First-principles data

We ran DFT-PBE on ordered NbS1.75Se0.25 (Cm) (remark: doubtful: it includes the strain energy of another functional's geometry) and found that its formation energy is -1.03 eV per atom. When a 2D sheet of ordered InSe0.5S0.5 is calculated with DFT-PBEsol, the formation energy is -0.44 eV per atom. We ran SCAN on PdGe (F-43m) (remark: doubtful: it includes the strain energy of another functional's geometry) and found that its formation energy is -0.06 eV per atom. We ran DFT-PBE on Hf2ZrNbSe8 (P-3m1) (remark: doubtful: it includes the strain energy of another functional's geometry) and found that its formation energy is -1.21 eV per atom. When In2Ga3AlSb6 (P3m1) is calculated with AM05 (remark: doubtful: it includes the strain energy of another functional's geometry), the formation energy is -0.09 eV per atom. When NdFeC2 (P41) is calculated with DFT-PBE, the formation energy is -0.19 eV per atom. When RhNi2Al3 (P-3m1) is calculated with RPBE, the formation energy is -0.74 eV per atom. When GeMoCSn (R3m) is calculated with rev-vdW-DF2, the formation energy is 0.55 eV per atom. When In3ScO6 (R-3) (R-3 order with 50% unlike pairs) is calculated with DFT-PBE, the formation energy is -2.03 eV per atom. When CrPtTe4 (P-3m1) is calculated with DFT-PBE (remark: doubtful: it includes the strain energy of another functional's geometry), the formation energy is -0.30 eV per atom. When InB3N4 (P3m1) is calculated with revPBE+D3(BJ), the formation energy is -0.28 eV per atom. When Li4MnSb2 (I4/mcm) is calculated with DFT-PBE, the formation energy is -0.07 eV per atom. We ran DFT-PBEsol on Cd3SeTe2 (P3m1) and found that its formation energy is -0.42 eV per atom. We ran PET-OMAD-S (machine-learned potential) on GaAlNAs (P-6m2) and found that its formation energy is 0.23 eV per atom. We ran DFT-PBE on Dy3Mn2Ga3 (Cmcm) and found that its formation energy is -0.39 eV per atom. When Hf2CP (R-3m) is calculated with DFT (r2SCAN) (remark: doubtful: it includes the strain energy of another functional's geometry), the formation energy is -1.24 eV per atom. When Cu2ZnTiS4 (I-42m) is calculated with DFT (r2SCAN), the formation energy is -0.92 eV per atom. We ran PBE+D3(BJ) on Ga2Sb2Se3Te3 (Cm) and found that its formation energy is -0.24 eV per atom. We ran SevenNet-0+D3(BJ) (machine-learned potential) on ordered Sn0.25Si0.75O2 (C2/m) (C2/m order) and found that its formation energy is -2.42 eV per atom. We ran PBE+D3(BJ) on WSeTe (P-3m1) and found that its formation energy is -0.28 eV per atom. We ran rev-vdW-DF2 on SnVMoSe6 (P3m1) and found that its formation energy is -0.41 eV per atom. When TaNiSi2 (Pmn21) is calculated with DFT-PBE, the formation energy is -0.32 eV per atom. We ran DFT (LDA) on ordered In0.5Ga0.5S0.125Se0.875 (P3m1) (remark: doubtful: it includes the strain energy of another functional's geometry) and found that its formation energy is -0.52 eV per atom. When MnPtNi2 (Cmmm) is calculated with DFT-PBEsol (remark: not the ground state), the formation energy is -0.10 eV per atom.